Computed values

crystal; space group; system; functional; remark; density of states within about 0.4 eV of the Fermi level [states/eV per atom]
Ba2 F5; Ibam, no. 72; Se atom occupying a F lattice site (site 2 of 3), 1/20 substitution; DFT-PBEsol; doubtful: the average over energy may be far from the value at the Fermi level itself, and can even change the other way; 0.101